DFT results

SnNbS2 in P63/mmc, No. 194, Sn_Nb⁰, cell size N_atoms = 32 / PBEsol / electronic density of states near the Fermi level (within about 0.4 eV) 0.388 states/eV per atom
Mg6As3Bi in R-3m, No. 166 / PBEsol / electronic density of states near the Fermi level (within about 0.4 eV) 0.171 states/eV per atom
rutile HfO2 in P42/mnm / r2SCAN+rVV10 / formation energy -3.81 eV/atom; vs experiment: HfO2 (monoclinic, P21/c): formation enthalpy -1144.7 kJ/mol (298 K)
MoFeAl in I4mm, (100) surface, 7.1 Å film / RPBE (remark: doubtful) / work function Φ 3.82 eV
ordered In0.2Ga0.8Sb in R3m, No. 160, (11-20) surface, 4.5 Å thick film / PBE / surface formation energy 0.32 J/m^2
BaPbSr2Sn4O12 in P4/mmm / LDA / average electron effective mass 0.18 m_0
ordered In0.5Al0.5N in P3m1, No. 156, (11-20) surface, 8.3 Å thick film / PBE (remark: doubtful: it includes the strain energy of another functional's geometry) / surface formation energy 1.39 J/m^2
PbSnZr2Sr4O12 in P4/m, No. 83 / HSE06@PBE / theoretical bandgap 3.16 eV
PtNiSi in I-4m2, (100) surface, 9.7 Å film / PBEsol / work function Φ 5.13 eV
ordered Al0.75Ga0.25P in Cm, No. 8, V_P⁰ (site 2 of 4), cell size N_atoms = 32 / PBEsol / average outward breathing displacement of the defect's nearest neighbours -0.159 Å / maximum host-atom displacement 0.330 Å
Ga2Al3Sb5 in Imm2 / PBEsol / theoretical direct band gap 0.786 eV
ZnLi, (111)-cut slab, slab thickness of about 14 Å / r²SCAN / work function Φ 2.94 eV
CuCr3C in Pm-3m, No. 221 / PBEsol (remark: doubtful: the average over energy may be far from the value at the Fermi level itself, and can even change the other way) / electronic density of states near the Fermi level (within about 0.4 eV) 1.245 states/eV per atom
ordered Hf0.5Zr0.5Si in P21/m, No. 11, (100) surface, 15.9 Å thick film / r²SCAN / electronic density of states near the Fermi level (within about 0.2 eV) 0.409 states/eV per atom
Al3PAs2 in P3m1, No. 156, (11-20) surface, 6.0 Å thick film / PET-OMat-S (machine-learned potential) / surface formation energy 0.79 J/m^2
WHf in Pm-3m, No. 221 / PBEsol / lattice parameter a 3.300 Å / ρ 16.74 g/cm^3 / avg. NN distance rNN 2.858 Å / shortest interatomic distance 2.858 Å
tin diiodide (SnI2) in R-3m, No. 166 / LDA / isotropic shear modulus μ (Hill approximation) 7.54 GPa / E_VRH 19.65 GPa / elastic stiffness constant C11 31.19 GPa / elastic stiffness constant C12 12.08 GPa / elastic stiffness constant C13 10.65 GPa / elastic stiffness constant C33 22.68 GPa
bismuth(III) telluride (Bi2Te3) in R-3m, No. 166, 2D form, 1 layer thick / LDA (VWN) / theoretical direct band gap 1.216 eV; vs experiment: bulk Bi2Te3 (R-3m): smallest direct gap 0.18 eV
ordered RuGe0.5Si0.5 in P21, No. 4, (100) surface, 14.4 Å thick film / SevenNet-l3i5 (machine-learned potential) / surface formation energy 1.52 J/m^2
MnSiSb2 in P3m1, No. 156, (11-20) surface, 5.9 Å thick film / MACE-MPA-0 (machine-learned potential) / surface formation energy 0.23 J/m^2
rock-salt lead(II) selenide, Bi_Pb, 1 out of 16 / PBE (remark: doubtful) / substitutional energy 0.85 eV
In5AlP2As3Sb in P1, No. 1 / r²SCAN / formation energy -0.38 eV/atom
GaIn2Sc6N9 in P-31m, No. 162 / PBE / average electron effective mass 0.49 m_0
orthorhombic tungsten telluride, 2D form, 2 layers thick / PBE+D3(BJ) / avg. NN distance rNN 2.748 Å / thickness d from the bottommost to the topmost atom 11.06 Å / mean interlayer distance 6.870 Å